With hybrid DFT (HSE06), we obtain for Hf₂ZrIn₃(010) in Cmmm (13.1 Å film) a calculated band gap E_g of 0.0 eV. With MACE-MPA-0 (machine-learned potential), we obtain for V₃Mo₂Cr₄ in P3̄m1 a Hill shear modulus of 72.94 GPa, a polycrystalline Young's modulus (Hill) of 200.5 GPa, a C11 of 354.1 GPa, a C12 of 205.6 GPa, a C13 of 233.0 GPa and a C33 of 336.5 GPa. Calculations on a (001) slab of NbNi₂ (about 11 Å thick (on the ordered crystal's own axes), with Ti for the outermost Nb) with hybrid DFT (HSE06) yield a calculated band gap E_g of 0.0 eV. With PET-OMat-S (machine-learned potential), we obtain for a cobalt dopant on an iron site (CoFe) (next to 8 Fe) in D03 Fe₃Ga in Fm3̄m (1 in 24) a substitution energy E_sub of 0.2 eV. With MACE-MPA-0 (machine-learned potential), we obtain for Y₃CoTe(110) in P2₁/m (6.9 Å film) a surface energy γ of 0.9 J/m2. Calculations on a phosphorus dopant on a sulfur site (PS) in CsCuS in Cmcm (1 in 12) with hybrid DFT (HSE06) yield a lattice parameter a of 5.354 Å, a unit-cell parameter b of 14.99 Å, a c of 5.217 Å, a mean distance between the dopant and its 2 nearest neighbours of 2.177 Å and a change in cell volume per atom of 0.560 %. With r²SCAN+rVV10, we obtain for a nitrogen dopant on a boron site (NB) in LaMn₂BSi₂ in P4/mmm (1 in 4) a substitution energy E_sub of -1.3 eV. Calculations on a sulfur dopant on a selenium site (SSe) (next to 1 Hg and 3 Zn) in ordered Hg₀.₂₅Zn₀.₇₅Se₀.₇₅Te₀.₂₅ in Pm (8.33% S) with hybrid DFT (HSE06) yield a lattice parameter a of 7.238 Å, a unit-cell parameter b of 4.180 Å, a c of 7.266 Å, a mean distance between the dopant and its 4 nearest neighbours of 2.462 Å and a change in cell volume per atom of -0.830 %. With vdW-DF2, we obtain for a neutral sulfur-on-gallium antisite defect (SGa) (next to 1 Ga, 2 S and 1 Se) in a sheet of ordered GaSe₀.₅S₀.₅ (32-atom cell) (remark: doubtful) a CBM depth below vacuum of 5.6 eV. Calculations on an aluminum dopant on a silicon site (AlSi) (next to 3 Co and 1 Ni) in TaCoNiSi₃ in R3m (1 in 12) with HISS+SOC yield an average DOS within approximately ±0.4 eV of the Fermi level of 0.123 states/eV per atom. With DFT (PBEsol), we obtain for the (110) surface of V2FeNiSn2 in I-42d (4.1 Å film) an average nearest-neighbor distance of 2.278 Å, a slab thickness d between the centres of the outermost atoms of 2.894 Å and a smallest interatomic separation of 1.966 Å. With hybrid DFT (HSE06), we obtain for SrPbSe₂(112̄0) in R3̄m (8.7 Å film) a surface energy γ of 0.5 J/m2.